Calculated properties

At the r2SCAN meta-GGA level, hexagonal WAu₂ [P6/mmm, no. 191] shows a density of states N(E) averaged over approximately EF ± 0.2 eV of 1.003 states/eV per atom, an avg. Fermi velocity vF of 2.834 10⁵ m/s, a Voigt–Reuss–Hill shear modulus of 61.49 GPa, a VRH-averaged elastic modulus E of 169.2 GPa, an elastic tensor component C11 of 321.2 GPa and an elastic tensor component C12 of 207.1 GPa.
At the DFT (PBEsol) level, orthorhombic CuAuSn₈ [C222, no. 21] (remark: doubtful) shows a density of states N(E) averaged over approximately EF ± 0.2 eV of 0.455 states/eV per atom.
At the rev-vdW-DF2 level, monoclinic MnPSe₄ [C2/m, no. 12] shows a density of states N(E) averaged over approximately EF ± 0.2 eV of 0.267 states/eV per atom, a near-EF spin polarization of -24.55 % and a largest single-site spin moment (m_max) of 2.440 Bohr magnetons.
At the r2SCAN meta-GGA level, trigonal Ti₂ZrSe₅Te [P3m1, no. 156] (ε_biax = +3% in the (0001) plane, all other strains zero) (remark: doubtful: the average over energy may be far from the value at the Fermi level itself, and can even change the other way) shows a density of states N(E) averaged over approximately EF ± 0.2 eV of 0.221 states/eV per atom.
According to DFT-LDA, B2 PdIn (+1.2% equibiaxial strain in (110)) has a density of states N(E) averaged over approximately EF ± 0.2 eV of 0.354 states/eV per atom, an avg. Fermi velocity vF of 9.898 10⁵ m/s, a ΔE vs. the undeformed cell of 2.974 meV per atom and a mean in-plane stress (negative in compression) of 2.227 GPa.
According to r2SCAN meta-GGA, tetragonal Nb₄In₃ [I4/mmm, no. 139] has a density of states N(E) averaged over approximately EF ± 0.2 eV of 0.564 states/eV per atom.
At the DFT-LDA level, monoclinic TiPtGe [P2₁/m, no. 11] shows a density of states N(E) averaged over approximately EF ± 0.2 eV of 0.719 states/eV per atom.
At the DFT (PBEsol) level, orthorhombic PtNi₂Cu₃ [Amm2, no. 38] ([001], [100] shear strain component = +3.38%) shows a density of states N(E) averaged over approximately EF ± 0.2 eV of 0.710 states/eV per atom, a ΔE vs. the undeformed cell of 1.779 meV per atom and a τ_shear of 1.395 GPa.
According to rev-vdW-DF2, trigonal Hf₃SSe₃Te₂ [P3m1, no. 156] has a density of states N(E) averaged over approximately EF ± 0.2 eV of 0.239 states/eV per atom.
According to rVV10, tetragonal HfTe [P4/nmm, no. 129] has a density of states N(E) averaged over approximately EF ± 0.2 eV of 0.710 states/eV per atom and an avg. Fermi velocity vF of 2.992 10⁵ m/s.
According to HSE06 hybrid DFT, orthorhombic PdZn₄ [Immm, no. 71] (remark: doubtful: it relaxed to a cell whose proportions differ from the given one's by over 8%) has a density of states N(E) averaged over approximately EF ± 0.2 eV of 0.253 states/eV per atom.
According to r2SCAN meta-GGA, trigonal niobium subcarbide [P3̄m1, no. 164] has a density of states N(E) averaged over approximately EF ± 0.2 eV of 0.335 states/eV per atom.